[HSE06+rVV10 on r2SCAN+rVV10 geometries] In adatom on free-standing single-layer 1T-PtSe2 with a V_Pt monovacancy (remark: the same calculation in r2SCAN+rVV10 missed its lab check; may not be converged): ETS (through-sheet penetration, free atom = 0) = -2.04 eV, energy of the penetration transition state referenced to the adatom on the pristine sheet = -0.33 eV
[HSE06+rVV10 on r2SCAN+rVV10 geometries] W adatom on suspended single-layer 1H-MoS2 with a single Nb_Mo substitution (remark: the same calculation in r2SCAN+rVV10 missed its lab check; the path crosses beside the opening): ETS (through-sheet penetration, free atom = 0) = -1.76 eV, energy of the penetration transition state referenced to the adatom on the pristine sheet = 0.08 eV
[r2SCAN+rVV10] Ir single atom on freestanding 1H-MoS2 (monolayer) with a 21.8° tilt grain boundary of 5-7 dislocation cores and S-S bonds (remark: this method missed its lab check; the path didn't fully converge): ETS (through-sheet penetration, free atom = 0) = -5.77 eV, transition-state energy of through-layer migration, bulk iridium as reference = 1.81 eV, energy of the penetration transition state referenced to the adatom on the pristine sheet = -2.57 eV
[r2SCAN+rVV10] single Nb adatom on suspended graphene with a tetravacancy made by removing one C atom and its three neighbours, each of its 6 edge atoms terminated by one H (remark: this method missed its lab check): ETS (through-sheet penetration, free atom = 0) = -2.72 eV, transition-state energy of through-layer migration, bulk niobium as reference = 4.04 eV, energy of the penetration transition state referenced to the adatom on the pristine sheet = -1.48 eV
[r2SCAN+rVV10] one Mo atom on free-standing pristine monolayer InSe (remark: this method missed its lab check; the top is a crossing of two electronic states; the highest hop lies on one face, not in the crossing): ETS (through-sheet penetration, free atom = 0) = -0.65 eV, transition-state energy of through-layer migration, bulk molybdenum as reference = 5.34 eV
[RPBE on r2SCAN+rVV10 geometries] one Na atom on free-standing pristine monolayer 1T-ZrS2 (remark: the same calculation in r2SCAN+rVV10 missed its lab check; may not be converged): ETS (through-sheet penetration, free atom = 0) = 2.01 eV
[rev-vdW-DF2 on r2SCAN+rVV10 geometries] Na single atom + V_S(top) + V_S(bottom), nearest pair, in free-standing 1T-SnS2 monolayer (remark: the same calculation in r2SCAN+rVV10 missed its lab check): ETS (through-sheet penetration, free atom = 0) = -0.79 eV, energy of the penetration transition state referenced to the adatom on the pristine sheet = 1.50 eV
[rev-vdW-DF2 on r2SCAN+rVV10 geometries] Li adatom on free-standing single-layer 1T-PtSe2 with a V_Pt monovacancy (remark: the same calculation in r2SCAN+rVV10 missed its lab check): ETS (through-sheet penetration, free atom = 0) = -1.74 eV, energy of the penetration transition state referenced to the adatom on the pristine sheet = 0.28 eV
[rev-vdW-DF2 on r2SCAN+rVV10 geometries] single Re atom on free-standing graphene with a mono-H-terminated divacancy (4 rim atoms, one H each) (remark: the same calculation in r2SCAN+rVV10 missed its lab check; a second code binds it more weakly; the highest hop lies on one face, not in the crossing): ETS (through-sheet penetration, free atom = 0) = -0.31 eV
[r2SCAN+rVV10] lone vanadium atom on a free-standing one-layer 1T-HfSe2 membrane with two Se vacancies, one in each face and as near each other as possible (remark: this method missed its lab check; the top is a crossing of two electronic states; the empty opening is metastable): ETS (through-sheet penetration, free atom = 0) = -2.52 eV, transition-state energy of through-layer migration, bulk vanadium as reference = 2.39 eV, energy of the penetration transition state referenced to the adatom on the pristine sheet = 0.48 eV
[r2SCAN+rVV10] one Ti atom on free-standing monolayer 1T-PtS2 with one S vacancy in the upper face (remark: this method missed its lab check; the top is a crossing of two electronic states): ETS (through-sheet penetration, free atom = 0) = -3.64 eV, transition-state energy of through-layer migration, bulk titanium as reference = 1.24 eV
[RPBE-D3(0) on r2SCAN+rVV10 geometries] one phosphorus atom on free-standing single-layer hexagonal BN containing a single boron vacancy (remark: r2SCAN+rVV10 missed the one such barrier measured; partly strain, at r2SCAN+rVV10's lattice constant): relative energy ΔE at the permeation TS (vs. free atom) = -5.76 eV, energy relative to an adatom on the pristine sheet (at the transition state for passing through) = -5.62 eV